1. orthorhombic Ti₂N₂Se in Cmc2₁: SevenNet-l3i5+D3(BJ) (machine-learned potential) (remark: without LO-TO splitting) highest phonon wavenumber at q = 0 (without LO–TO splitting) 791 cm^-1
2. monoclinic Sn₃GeSi₂N₈ in Pm, under biaxial strain of +1.5% in the (100) plane: SevenNet-l3i5+D3(BJ) (machine-learned potential) cell volume per atom 14.0 Å3/atom
3. cubic CsSbP₂ in Fd3̄m: SevenNet-l3i5 (machine-learned potential) bulk elastic modulus 134 GPa
4. Cs4NiAs2Cl12 in R-3m: LDA mh* (harmonic average over directions) 1.257 m₀, highest spin moment of any atom 1.314 Bohr magnetons